Calculated properties

With r2SCAN+rVV10, we obtain for Y6SiTe5 (C2/m) a number of 4d electrons per yttrium atom in filled states of 2.2, a number of 3p electrons per silicon atom in filled states of 3.2, a Si 3p-band center vs. E_F (occupied states) of -2.29 eV, a number of 5s electrons per tellurium atom in filled states of 1.6, a Te 5s-band center vs. E_F (occupied states) of -12.64 eV and a number of 5p electrons per tellurium atom in filled states of 4.6. With r2SCAN+rVV10, we obtain for C11H19N4O4P (P-1) a number of 2p electrons per carbon atom in filled states of 2.8, a C 2p-band center vs. VBM (occupied states) of -4.66 eV, a number of 1s electrons per hydrogen atom in filled states of 0.6, a H 1s-band center vs. VBM (occupied states) of -5.35 eV, a number of 3p electrons per phosphorus atom in filled states of 1.1 and a P 3p-band center vs. VBM (occupied states) of -5.73 eV. With r2SCAN+rVV10, we obtain for YPaS4 (C2/m) an EFG V_zz (Y) of 4.73 ×10²¹ V/m², an yttrium electric field gradient (EFG) asymmetry parameter of 0.05, an EFG V_zz (Pa) of 28.3 ×10²¹ V/m² and a protactinium electric field gradient (EFG) asymmetry parameter of 0.17. Calculations on WCr3 (Fm-3m) with DFT-r2SCAN yield a L* (CIELAB colour) of 81, an a* of 2, a b* of -2 and a metric chroma C*_ab of 3.